| Compound | Space group | Theory | Absorption cross section per unit volume of a small sphere in water from 400 to 700 nm [μm²/μm³] | Absorption cross section per unit volume of a small sphere in water from 700 to 1350 nm [μm²/μm³] |
|---|---|---|---|---|
| MgZrPt$_2$Zn$_2$ | No. 164 | r2SCAN | 18 | 5.2 |
| Pd$_6$InGe | No. 123 | r2SCAN | 12 | 3.1 |
| RuIrGa$_2$ | No. 123 | r2SCAN | 15 | 11 |
| La$_2$PtSi$_3$ | No. 69 | r2SCAN | 13 | 5.7 |